Within PBE0-D3(BJ)//ωB97X-D3(BJ), the pre-abstraction complex for CoH(PF$_3$)$_4$ + CH$_3$ → Co(PF$_3$)$_4$ + CH$_4$ (gas phase) (doublet state) (remark: not checked against measurements) is found to have an enthalpy at 298 K relative to the separated reactants of -6.7 kJ/mol. the product complex of the gas-phase ligand exchange YCl3 + SiH2I2 → YCl2I + SiH2ClI (singlet) was studied in PW6B95-D3(BJ)//ωB97X-D3(BJ) (remark: not checked against measurements), where its enthalpy at 298 K relative to the separated reactants equals -78.3 kJ/mol.